r2SCAN gives Pt2NiSi3 (R3m, no. 160) a density of 9.611 g/cm³, a mean distance to the nearest neighbour of 2.365 Å, a lattice constant a of 3.779 Å, a lattice constant c of 22.35 Å and a mean distance from the Si site to its first shell of neighbours of 2.694 Å.